First-principles data

HSE06 predicts that a Si-on-Hf substitution in monoclinic HfO2 (charge -1, spin 1/2, about C1 symmetry, nucleus: O with 3 Hf at 2.07 to 2.15 Å, 2.66 Å from the atom with the most spin) has an atomic p spin population ρp (PAW sphere) of 0.017 electrons.
r2SCAN+rVV10 gives MoF6 adsorbed on a full inhibitor layer of acetic acid (bound by AcOH → C2H3O2* + ½ H2; 5.6 per nm²), less one molecule per cell, on pristine TiN(100) (surface cell area 1.78 nm²) (remark: not checked against measurements) an E_ads of the molecule (negative = bound) of -3.95 eV.
rev-vdW-DF2 gives CCHCHCHCC adsorbed on Al-terminated Al3Ti(110) (remark: this method missed its lab check) a ΔE_form (ref. CH4(g) and H2(g)) of 8.13 eV.
PBEsol predicts that the band of the bend of OH bonded to two Al (mixed with the bend of OH bonded to two Al and Mo; the 2nd highest in wavenumber of 4 such; 2 modes per cell) at the reacting site after the step O-H* + MoOCl4 → O-MoOCl3* + HCl on hydroxylated (0001) surface of α-Al2O3 at a bridging OH coverage of 15.3 nm⁻² (1.4 nm² surface cell) (remark: not checked against measurements; the product may have lower forms) has an IIR per cell (E ⊥ surface) of 27 km/mol.
r2SCAN gives an added Y atom in a-SiCN:H (H content 39 at.%) (charge state +1, averaged over cells) (remark: the glass is a bond-switching model) an atoms-in-molecules charge of Y in the pre-migration state of 2.07 e, a total magnetic moment in the initial state of migration of 0 μ_B, a nearest-neighbour distance of Y in the initial state of migration of 2.11 Å and an elastic strain energy of the glass network at the start of migration of 6.02 eV.
HSE06 on r2SCAN+rVV10 geometries predicts that rock salt-type AlN:Mg,Mo (25% Mg, 8.33% Mo, relative to all cations) (zero external stress, random alloy modelled by one Al32Mg12Mo4N48 SQS) (remark: not checked against measurements) has a highest occupied level relative to that of the wurtzite phase, aligned at the anions of -0.58 eV and a CBO with respect to the wurtzite phase (anion-aligned, positive if higher than in wurtzite) of 0.03 eV.
ωB97M-V//ωB97X-D3(BJ) gives gaseous IrBr⁺ (cation of: iridium monobromide) a multiplicity of the most stable spin state of 4.
ωB97M-V//r2SCAN+rVV10 predicts that the reaction Ru(tmm)(CO)3 → Ru(tmm)(CO)2* + CO (Ru(tmm)(CO)3 = tricarbonyl(trimethylenemethane)ruthenium) at a full inhibitor layer of benzotriazole (bound by benzotriazole + OH* → C6H4N3* + H2O; 2.1 per nm²) on amorphous SiO2 with 4.1 OH per nm² (1.45 nm² cell) (remark: not checked against measurements; one patch of a glass that a learned potential made; the slab has a lower form) has an adsorbed-product state energy with respect to the isolated reactants of 0.70 eV and a ΔE, separated reactants → separated products of 0.94 eV.
r2SCAN-D4/SMD//B3LYP-D4 predicts that Si-Si bond cleavage in SiHF2-SiH3 (a cluster model of silicon) by OH⁻ in aqueous solution (3 added explicit waters, c(etchant) = 1 mol/L, associative path instead of the lowest path located) (remark: this method missed its lab check; rough, as a constrained structure stands in for a saddle) has a ΔG‡ at 25 °C (maximum rise in G from the reactants or any prior minimum) of 50.2 kJ mol⁻¹.
r2SCAN predicts that an O atom (neighbours Zn at 1.97 Å (which has 4 O), In at 2.13 Å (4 O), Zn at 2.23 Å (5 O), In at 2.23 Å (4 O); 2.23 Å from the defect) at an O vacancy (charge +1; the missing O was bonded to 3 In; nearest metals In at 2.0 Å, In at 2.0 Å, In at 2.2 Å, Zn at 3.2 Å and Zn at 3.2 Å) in amorphous In-Zn oxide (In:Zn = 1:5) (remark: not checked against measurements; a learned potential made the glass; it may ionize in a larger cell; this form is never the stable one in HSE06) has a ¹⁷O isotropic hyperfine coupling constant of -60.7 MHz, a smallest-magnitude ¹⁷O A-tensor principal component of -48.8 MHz, an intermediate-magnitude ¹⁷O A-tensor principal component of -49.8 MHz and a largest-magnitude ¹⁷O A-tensor principal component of -83.5 MHz.
r2SCAN gives an O atom (bonded to 2 In and 1 Ga; 3.99 Å from the defect) at an O vacancy (charge +2; the missing O was bonded to 4 In; nearest metals In at 2.1 Å, In at 2.5 Å, In at 2.6 Å, In at 2.7 Å and Zn at 3.6 Å) in amorphous In-Ga-Zn oxide (In:Ga:Zn = 2:1:1) (remark: not checked against measurements; a learned potential made the glass; without the cell's charged background, about 0.2 eV higher per unit of positive charge; with the core hole its sign may differ) an initial-state oxygen 1s core-electron binding energy minus its mean value in the film without defects of -0.28 eV and a defect-induced initial-state shift in the O 1s binding energy of the same atom of 0.01 eV.
DD-PBE0 on HSE06 geometries predicts that a pair made of an O-on-C substitution and an O-on-C substitution in 4H-SiC (4H, charge state -1, S = 1/2, hh configuration on the C sublattice, approx. C1 symmetry) has a summed spin population Σρ(C) of 0.28 electrons, a summed spin population Σρ(O) of 0.03 electrons and a summed spin population Σρ(Si) of 0.68 electrons.